{"compound": "baddeleyite (zirconia)", "system": "substitutional cadmium impurity at the zirconium site, charge -1, spin 1/2, about C1 symmetry, nucleus: Zr with 7 O at 2.06 to 2.29 Å, 2.15 Å from the atom with the most spin", "method": "DD-PBE0 on HSE06 geometries", "remark": "this charge is never the stable one; the isotropic part lacks core polarization", "anisotropic component (A∥ − A_iso)/2 of the ⁹¹Zr hyperfine tensor [MHz]": 0.57}